{"compound": "TiTaFeCo", "space_group": "No. 216", "system": "ε_biax = -1% in the (001) plane", "method": "LDA (VWN)", "density of states N(E) averaged over approximately E_F ± 0.2 eV [states/eV per atom]": 1.207, "average Fermi velocity [10⁵ m/s]": 2.737, "degree of spin polarisation around E_F [%]": 4.88, "largest atomic spin magnetic moment [Bohr magnetons]": 0.648}